First-principles data

compound  space group  theory  DOS(E_F) [per eV per atom]
MoTa3Se2S6  Imm2  r2SCAN+rVV10  0.29
AlPd6Mo  P4/mmm  DFT (r2SCAN)  0.42
Ag2PtY  I4/mmm  DFT (r2SCAN)  0.30
V4InTe8  F-43m  r2SCAN+rVV10  0.067